Calculations on intermetallic ZrIrZnIn (F-43m, no. 216) with HSE06 hybrid DFT yield a formation enthalpy of -0.6 eV atom⁻¹. With HSE06 hybrid DFT, we obtain for intermetallic LaYGa2Al2 (P-3m1, no. 164) a calculated Eg of 0.0 eV.